formula; method; remark; result
oxidative addition reaction Ru(CO)4 + HCl → RuHCl(CO)4 in the gas phase; ωB97X-D3(BJ); -; "transition-state entropy at 298 K and 1 bar (relative to the separated reactants, singlet path) -145.6 J/(mol K); zero-point contribution to the transition-state enthalpy (relative to the separated reactants, singlet path) 0.7 kJ/mol"
Cr adatom on a free-standing GaS monolayer containing a single top-layer S vacancy; rev-vdW-DF2 on r2SCAN+rVV10 geometries; "not checked against measurements; a trap on the path costs more to leave; from below, a trap on the path costs more to leave"; "through-sheet diffusion barrier from above, starting at the landing site 1.96 eV; E_a for penetration of the sheet from below, from the landing site 1.20 eV"